{"compound": "GaAc₄Cl₅", "space_group": "Immm", "method": "r²SCAN+rVV10", "minimum Ga–Ac interatomic distance [Å]": 3.02, "minimum Ac–Cl interatomic distance [Å]": 3.06}
{"compound": "MoCr₂F₈", "space_group": "C2/m", "method": "r²SCAN+U", "minimum Cr–F interatomic distance [Å]": 1.91, "minimum Mo–F interatomic distance [Å]": 2.05}